Computed values

Task: estimate the ωB97M-V without VV10//ωB97X-D3(BJ) result for gaseous SiF2(NCO) (name: difluoro(isocyanato)silicon) (remark: not checked against measurements).
Answer: mean static electronic polarizability 7.13 Å³

Q: What does hybrid DFT (HSE06) give for a Re-on-Ga substitution in indium gallium zinc oxide (InGaZnO4) (P2/m) (Ga and Zn ordered in rows, charge +3, spin 1/2, about Cs symmetry, nucleus: O with 1 Re at 1.87 Å and 3 In at 2.34 to 2.38 Å, 1.87 Å from the atom with the most spin)?
A: The isotropic ¹⁷O hyperfine coupling a is -4.87 MHz, the axial ¹⁷O hyperfine coupling b (A∥ = a + 2b) is -15.6 MHz, the quadrupole coupling eQVzz/h of ¹⁷O is 2.62 MHz, the field-gradient asymmetry η is 0.36, the net spin on the atom (in its Voronoi cell) is 0.082 electrons and the net s spin on the atom (in its PAW sphere) is 0.001 electrons.

Task: estimate the transition-state theory on r2SCAN+rVV10 (no better than guessing on published processes) result for the initial uptake of MoCl5 after the inhibitor butanal (100 Pa; a full layer wherever it stays) on bare C54-TiSi2(001) vs. a-SiO2 (4.1 OH/nm²) (precursor pressure of 10 Pa) (remark: this method missed its lab check on sticking probabilities; first steps on ideal surfaces, not a film's selectivity; one patch of a glass that a learned potential made; the slab has a lower form; this approach missed its lab check on selectivity).
Answer: log10 of the uptake rate on TiSi2(001) over that on SiO2 (250 °C) 1.0

Task: estimate the optB88-vdW//rev-vdW-DF2 result for SiN(C(CH3)(NCH3))(CH3)/Ru(10-15) (remark: the same calculation in rev-vdW-DF2 missed its lab check).
Answer: formation energy (against CH4(g), NH3(g), SiH4(g) and H2(g)) 0.13 eV

Q: What does TASK on r2SCAN geometries give for Ge-doped GaAs (F-43m, 3.4×10²⁰ cm⁻³, 1.56% of As sites substituted) (neutral dopants arranged periodically, fixed undoped r2SCAN cell, without spin-orbit interaction) (remark: not checked against measurements)?
A: The energy of the conduction valley at L relative to the band edge (undoped host) is 0.338 eV and the change on doping in the energy of the conduction valley at L relative to the band edge is -0.008 eV.

Task: estimate the DFT (r2SCAN) result for HfO2, polar orthorhombic Pca21 structure, O sublattice 3.12% vacant with no charge compensation (epitaxial (001) film, +2% in-plane biaxial strain, Hf32O62 supercell, single domain, 1 = long axis, 3 = direction of P with fluorite as reference) (remark: not checked against measurements).
Answer: elastic constant C11 256 GPa, elastic constant C22 373 GPa, elastic constant C33 343 GPa, elastic constant C23 105 GPa, elastic constant C13 65 GPa and elastic constant C12 78 GPa

Q: What does HSE06//r2SCAN+rVV10 give for the reaction H(g) → H(surface) on reconstructed clean β-Ga2O3(010) surface after adsorption of 2.9 H/nm² (lateral cell area of 1.37 nm²) (remark: not checked against measurements; a rebuilt layer, which a real surface needn't reach)?
A: The mean reaction energy (from zero up to this coverage) is -2.90 eV.

Q: What does DFT (r2SCAN) give for a Hg-on-Si substitution in alpha-quartz SiO2 (P3221) (μ_tot(q = -1) = 1 μB, μ_tot(q = -2) = 0 μB, q = -1 in a metastable atomic configuration)?
A: The mass-weighted displacement ΔQ between the charge states (-1/-2) is 3.67 amu^½ Å and the largest displacement of an atom between the charge states (-1/-2) is 0.33 Å.

Task: estimate the rev-vdW-DF2 result for an ordered monolayer of the carboxylic acid C13H23F3O2 (R-COOH → RCOO* + ½ H2, R = 12,12,12-trifluorododecyl) on bare Mo(110) surface (surface density 3.58 molecules per nm², 1 in each cell) (remark: this kind of calculation missed its lab check; such tilts were far too large; a carboxylate has bent over, and binds through its carbon too).
Answer: tilt of the tails from the surface normal 51 degrees

Q: What does RPBE//rev-vdW-DF2 give for atomic H adsorbed on Si-terminated tetragonal MoSi2(112) precovered with 9.7 H per nm² (simulation cell of 1.24 nm² in the surface plane) (remark: the same calculation in rev-vdW-DF2 missed its lab check on clean surfaces; the surface itself rearranges)?
A: The formation energy (against H2(g)) is 0.16 eV and the change in adsorption energy from the clean surface (positive if weaker) is 0.63 eV.

Q: What does harmonic transition-state theory on r2SCAN+rVV10//rev-vdW-DF2 give for the reaction NiO(Cp)* → NiO* + (Cp)* on Ni(111) (remark: the same calculation in rev-vdW-DF2 missed its lab check on barriers)?
A: The log10 of the forward rate constant in s⁻¹ (200 °C) is 8.2, the log10 of the forward rate constant in s⁻¹ (300 °C) is 9.1, the log10 of the forward rate constant in s⁻¹ (400 °C) is 9.7 and the log10 of the backward rate constant in s⁻¹ (300 °C, per site at unit coverages) is 10.0.

Q: What does HISS give for interstitial H in amorphous In-Ga-Zn oxide (In:Ga:Zn = 3:1:1) (168-atom sample no. 8) (remark: a learned potential made the glass; the activation energy is too high, to judge by measurements; the highest saddle's energy is only estimated)?
A: The long-range migration barrier from the deepest site (charge +1) is 1.69 eV.

Q: What does PBEsol on r2SCAN geometries give for an Mo atom occupying an Ti site in amorphous Ti42C17N41 (averaged over sites) (remark: not checked against measurements; a learned potential made the glass)?
A: The substitution energy (against bulk Mo and bulk Ti) is 2.08 eV.

Task: estimate the harmonic transition-state theory on rev-vdW-DF2 result for the bond scission step BHN(C(CH3)(NCH(CH3)2))(CH(CH3)2)(a) → BN(C(CH3)(NCH(CH3)2))(CH(CH3)2)(a) + H(a) on the Cu(111) facet (remark: this method missed its lab check on barriers).
Answer: log10 of the forward rate constant in s⁻¹ (200 °C) 10.8, log10 of the forward rate constant in s⁻¹ (300 °C) 11.2, log10 of the forward rate constant in s⁻¹ (400 °C) 11.6 and log10 of the backward rate constant in s⁻¹ (300 °C, per site at unit coverages) 10.0

Task: estimate the ωB97M-V/SMD//B3LYP-D4 result for the second intermediate in the aqueous cleavage of the Si-O bond of SiF-O at a corner of the cage Si4O6, whose other corners bear H (a cluster model of SiO2) by acid hydrolysis with H3O⁺ (3 further explicit waters, etchant at 1 mol/L, associative path; at this point: adduct).
Answer: Si-O Wiberg bond order (bond to the leaving group) 0.60, intrinsic atomic orbital charge on the central Si 1.87 e and intrinsic atomic orbital charge on the leaving O -1.02 e

Task: estimate the ωB97M-V//ωB97X-D3(BJ) result for the gas-phase dissociation Et2O → CH3CH2OCH2 + CH3 (parent molecule: diethyl ether) (remark: not checked against measurements).
Answer: bond dissociation energy at 0 K 3.67 eV

Task: estimate the r2SCAN+rVV10 result for a gain peak (mostly the scissor of NH2 bonded to Si) in the infrared difference spectrum (after less before, reacting groups only, field normal to the surface, 20 cm-1 line width) of the step N-HfCl3* + NH3 → N-HfCl2(NH2)* + HCl (earlier: HfCl4 binds at N-H and loses Cl as HCl) on β-Si3N4(0001) with 6.0 NH2/nm² and 6.0 NH/nm² (lateral cell size 1.5 nm²) (remark: such values missed their lab check in r2SCAN+rVV10; the product may have lower forms).
Answer: harmonic wavenumber 1598 cm-1

Q: What does ωB97M-V//ωB97X-D3(BJ) give for the gas-phase dissociative electron attachment e⁻ + Ir(SiH3)(CO)2 → Ir(SiH3)(CO)⁻ + CO (remark: not checked against measurements; includes a large, rough spin-orbit shift)?
A: The thermochemical threshold energy at 0 K is -0.24 eV.

Task: estimate the a mean-field microkinetic model on optB88-vdW//rev-vdW-DF2 (worse than guessing on published processes) result for thermal ALD of CuAl2 on Al-terminated θ-CuAl2(001) from Cu(P(CH3)3)Cp, then Al(N(CH3)2)3, then H2 (doses: 10 Pa for 2 s then 100 Pa for 10 s then 100 Pa for 10 s, with 5 s purges) (remark: this model missed its lab check; the precursor already loosens a ligand as it lands; the model has no sink for the precursor's carbon, so any that stays limits growth; saturation is unsure, as dense layers rebuild the surface; no growth of CuAl2, with solid C favoured; that may be false, as this functional puts deposition too far uphill; not yet steady; a gap in growth may be false, as a full layer can jam in the model).
Answer: net Al growth per cycle (300 °C) 0.00 atoms/nm² and net Cu growth per cycle (300 °C) 0.025 atoms/nm²

Task: estimate the rev-vdW-DF2 result for the band of the Si-H stretch of SiH2 bonded to two Si (4 modes per cell) at the reacting site before the step H* + H* → H2(g) (with one atom from each of two neighbouring top atoms that aren't dimerised (SiH-H and SiH-H); each site atom also has an outer H) on H:Si(001)-2×1 (lateral cell size 2.4 nm²).
Answer: harmonic wavenumber (intensity-weighted mean) 2102 cm-1

Task: estimate the ωB97M-V//ωB97X-D3(BJ) result for the gas-phase dissociation AlH2(NEt2)⁻ → AlH2⁻ + NEt2 (remark: not checked against measurements; the ion is at best metastable).
Answer: dissociation energy at 0 K 2.81 eV

Task: estimate the rev-vdW-DF2//r2SCAN+rVV10 result for the reaction Zr(hfac)3* + F* + Hhfac(g) → Zr(hfac)4* + HF(g) at a top Zr atom (originally bonded to 6 F) on (100) surface of β-ZrF4 (lateral cell area of 1.54 nm²) (remark: not checked against measurements; a state may be metastable; crowded by its periodic images).
Answer: reaction energy of the ligand's uptake 0.60 eV

Task: estimate the rev-vdW-DF2//r2SCAN+rVV10 result for the reaction O-H* + MoCp2H2 → O-MoH2(C5H5)* + CpH (with that O pulled off the surface; MoCp2H2 = bis(cyclopentadienyl)dihydridomolybdenum) on Cu2O(100) with 5.6 bridging OH/nm² (model of native copper oxide) (lateral cell area: 1.43 nm²) (remark: r2SCAN+rVV10 missed its lab check on barriers).
Answer: activation barrier (from the adsorbed state) 1.87 eV and transition-state energy (relative to the separated reactants) 1.01 eV

Q: What does RPBE on r2SCAN geometries give for Cu at a substitutional site in Hf (P63/mmc) (remark: not checked against measurements)?
A: The solution energy (against bulk Cu) is 0.51 eV.